Calculated properties

We ran hybrid DFT (HSE06) on a platinum substitutional on magnesium (PtMg) in periclase (MgO) (charge +1, spin 1/2, about D4h symmetry) and found that its net spin on all the Mg atoms is 0.01 electrons, its net spin on all the O atoms is 0.38 electrons and its net spin on all the Pt atoms is 0.61 electrons.